Calculations on U2Fe3Ge [P63/mmc] with DFT (PBEsol) yield a ΔE_f of -0.29 eV per atom.
With GAM, we obtain for hexagonal UNiGa [P-62m, #189] (remark: doubtful) a ΔE_f of -0.56 eV per atom.
Calculations on tetragonal RuPt2Ni2Ga5 [P4mm, #99] with WC (remark: doubtful: it includes the strain energy of another functional's geometry) yield a ΔE_f of -0.44 eV per atom.
Calculations on CrSi [P213] with RPA@r²SCAN yield a ΔE_f of -0.24 eV per atom. Measurements on it find a formation enthalpy of -60.41 kJ/mol, or -0.31306 eV/atom (298.15 K).